At the DFT-r2SCAN level, a (10-10) slab of Hf6RuGa2 [P-62m, hexagonal] shows a surface energy σ of 1.92 J/m^2.